First-principles data

Q: What does r2SCAN meta-GGA give for HfTi2NbN4 in P2/m?
A: The mean Bader basin volume (Hf) is 10.4 Å³, the mean Bader basin volume (Ti) is 7.9 Å³, the mean Bader basin volume (Nb) is 11.4 Å³ and the mean Bader basin volume (N) is 11.3 Å³.

Task: estimate the r2SCAN meta-GGA result for Fr2NaAu2 intermetallic in C2/c.
Answer: mean Bader basin volume (Fr) 46.8 Å³, mean Bader basin volume (Na) 13.2 Å³ and mean Bader basin volume (Au) 45.4 Å³

Q: What does r2SCAN meta-GGA give for CsCu3Sc2S5 in Cmcm?
A: The mean Bader basin volume (Cs) is 30.0 Å³, the mean Bader basin volume (Cu) is 13.4 Å³, the mean Bader basin volume (Sc) is 10.2 Å³ and the mean Bader basin volume (S) is 24.3 Å³.

Q: What does r2SCAN meta-GGA give for Sr2Pd4GaGe3 (strontium palladium gallium germanide) in P-4m2?
A: The mean Bader basin volume (Sr) is 18.1 Å³, the mean Bader basin volume (Pd) is 21.8 Å³, the mean Bader basin volume (Ga) is 16.8 Å³ and the mean Bader basin volume (Ge) is 19.2 Å³.